Computed values

crystal, space group, functional, result
tetragonal Al3AsP2, "P-4m2, tetragonal", GFN1-xTB (tight binding), Hill-averaged shear modulus GH 34.82 GPa; Young's modulus (Voigt–Reuss–Hill average) 89.50 GPa; elastic constant C11 124.1 GPa; elastic constant C12 30.38 GPa; elastic constant C13 54.13 GPa; elastic constant C33 99.72 GPa
monoclinic Hf3P4Y4Zr, "C2/m, monoclinic", HSE06, mean atomic volume 20.6 Å3/atom